According to a learned potential, on a structure that it relaxed and DFT didn't, CaGeN2 (space group I-42d) (partner: Ag(111), face: (1 0 1)) has a work of adhesion to Ag(111) from a machine-learning potential (structure relaxed with the potential, not with DFT) of 0.97 J m⁻², a MLIP wetting ratio with Ag(111) (MLIP-relaxed structure, no DFT relaxation) of 0.40 and an interfacial energy γ_int against Ag(111) computed and optimized with a machine learning interatomic potential without DFT optimization of 2.06 J m⁻².